DFT results

crystal  system  method  remark  desorption energy of the etch product [eV]
α-AlF3(01-12) at its sixfold-coordinated site  reaction Al(CH3COO)* + 2 F* → Al vacancy + AlF2(CH3COO)(g) at a top Al atom (originally bonded to 6 F), surface unit cell of 1.92 nm²  ωB97M-V//r2SCAN+rVV10  not checked against measurements  6.33